DFT results

HISS run on BiNiSn, (11-20) surface slab, ≈8-Å-thick layer with the outermost Sn substituted by Pb, indices in the ordered crystal's lattice basis (remark: doubtful) finished: N(E) within ~0.2 eV of EF = 0.362 states/eV per atom
DFT-r2SCAN run on BiCuPd14 (space group #38), neutral missing Pd atom (site 5 of 7), 32 atoms per supercell finished: N(E) within ~0.4 eV of EF = 1.269 states/eV per atom